1. W4MoCAs4 (P3m1), -2.25% biaxial strain in the (11-20) plane: LAK density of states within about 0.2 eV of the Fermi level 0.331 states/eV per atom